compound; space group; system; functional; result
orthorhombic perovskite KNbO3; -; tungsten replacing niobium, on 1 of 6 sublattice sites; r2SCAN+D3(BJ)-ATM; substitution energy 2.2 eV
intermetallic Mg2Ag3Cd3; P-6m2, hexagonal; neutral vacant cadmium site, 24 atoms per supercell, pure elements as reference; PET-MAD-S 1.6 (machine-learned potential); defect formation energy 0.7 eV
intermetallic CdSnBi2; I-42d, tetragonal; -; PET-MAD-S 1.6 (machine-learned potential); "shear modulus (Hill average) 14.34 GPa; Young's modulus (Hill average) 38.17 GPa; elastic constant C11 48.84 GPa; elastic constant C12 32.09 GPa; elastic constant C13 31.52 GPa; elastic constant C33 50.36 GPa"
tantalum niobium molybdenum carbide (Ta4NbMo2C7); Cm, monoclinic; chromium replacing molybdenum (site 1 of 2), on 1 of 6 sublattice sites; r2SCAN meta-GGA; "density of states within about 0.4 eV of the Fermi level 0.360 states/eV per atom; spin polarisation near the Fermi level 3.09 %; net spin moment of the cell 2.539 μB; largest spin moment on one atom 2.378 μB"
ordered K0.5Na0.5TaS3; Cm, monoclinic; -; DFT (PBEsol); elastic Debye temperature 230.0 K
ordered Ga0.8Al0.2P0.2Sb0.8; R3m, rhombohedral; -; HSE06 hybrid DFT; density of states within about 0.4 eV of the Fermi level 0.031 states/eV per atom
intermetallic CoPt4; I4/mmm, tetragonal; neutral vacant cobalt site, 25-atom simulation cell; r2SCAN meta-GGA; "density of states within about 0.4 eV of the Fermi level 1.093 states/eV per atom; spin polarisation near the Fermi level -20.44 %; net spin moment of the cell 14.51 μB; largest spin moment on one atom 2.268 μB"
magnesium carbide (MgC2); P4_2/mnm, tetragonal; barium replacing magnesium, on 1 of 8 sublattice sites; DFT (PBEsol); "calculated widest gap near the Fermi level 1.839 eV; calculated gap between filled and empty levels 1.839 eV"